Simulation summary

| Crystal | Case | Functional | Result |
|---|---|---|---|
| transition state of the gas-phase protolysis Ti(N(CH3)2)2Cl2 + CH3OH → Ti(N(CH3)2)2(CH3O)Cl + HCl | singlet path | ωB97X-D3(BJ) | r(Ti–Cl) for the bond being broken 3.10 Å; order of the breaking titanium-chlorine bond from Mayer analysis 0.29; r(H–O) for the bond being broken 1.24 Å; order of the breaking hydrogen-oxygen bond from Mayer analysis 0.36; Ti···O separation in the nascent bond 1.92 Å; Ti–O Mayer bond order (forming bond) 0.64 |
| homogeneous gas reaction Ti(CH₃)Cl₃ + SiH₃ → Ti(CH₃)Cl₂ + SiH₃Cl (abstraction route) | - | ωB97X-D3(BJ) | R_Ti–Cl (reacting bond in reactant 1) 2.17 Å; Mayer's bond order for the reacting titanium-chlorine bond in the first-listed reactant 1.15; Hirshfeld atomic charge on titanium in reactant 1 0.45 e |